crystal	system	theory	remark	slope of the migration barrier with tensile biaxial strain in the (001) plane [meV/%]	slope of the migration barrier with tensile strain under uniaxial stress along [100] [meV/%]
sinoite (disilicon dinitride oxide)	interstitial cobalt (Co$_{i}$) diffusion, path: the lowest for long-range travel along one line, charge +1	HSE06	a rival form or path lies close; the supercell may bias an open shell's anisotropy; not checked against measurements	-86	-8